DFT results

| Compound | Space group | Case | Functional | Result |
|---|---|---|---|---|
| IrNiGe₂ | Pmn2₁, orthorhombic | - | PBE | longest Ir bond length in the first coordination shell 3.050 Å |
| IrCuAs₂I₂ | P2₁/c, monoclinic | at 4 GPa | PBE+D3(BJ) | longest Ir bond length in the first coordination shell 2.580 Å; relative volume change -4.867 % |
| IrPtSi₂ | P2₁/m, monoclinic | +1.5% biaxial strain in the (001) plane | PBE | longest Ir bond length in the first coordination shell 3.016 Å; strain component in the direction normal to (001) -1.243 % |
| IrPdSi2 | Pmn21 | -3% biaxial strain in the (001) plane | r2SCAN | longest Ir bond length in the first coordination shell 3.008 Å; strain component in the direction normal to (001) 2.676 % |
| Ir₂Pt₂GeSi₃ | Pm, monoclinic | -1% biaxial strain in the (001) plane | r2SCAN | longest Ir bond length in the first coordination shell 3.092 Å; strain component in the direction normal to (001) 0.883 % |
| Ti₄W₃IrSi₈ | Pm, monoclinic | at 8 GPa | PBEsol | longest Ir bond length in the first coordination shell 2.555 Å; relative volume change -3.808 % |
| IrPt₃Si₄ | Pm, monoclinic | -0.75% biaxial strain in the (001) plane | PBE | longest Ir bond length in the first coordination shell 2.967 Å; strain component in the direction normal to (001) 0.676 % |
| IrAgCuIn | Pmmm, orthorhombic | -2.25% biaxial strain in the (001) plane | r2SCAN | longest Ir bond length in the first coordination shell 2.874 Å; strain component in the direction normal to (001) 2.549 % |
| Ti2IrPdSi4 | Pm | -0.75% uniaxial strain along [010] | r2SCAN | longest Ir bond length in the first coordination shell 2.658 Å; average transverse strain 0.349 % |
| TiIrO₄ | Cmmm, orthorhombic | +1.5% uniaxial strain along [001] | PBEsol | longest Ir bond length in the first coordination shell 1.984 Å; average transverse strain -0.510 % |
| WRuIr₂O₈ | Cmmm, orthorhombic | -1% biaxial strain in the (010) plane | PBE | longest Ir bond length in the first coordination shell 2.018 Å; strain component in the direction normal to (010) 0.477 % |
| IrNi₂Au | Pmmm, orthorhombic | at 3 GPa | PBE | longest Ir bond length in the first coordination shell 2.776 Å; relative volume change -1.476 % |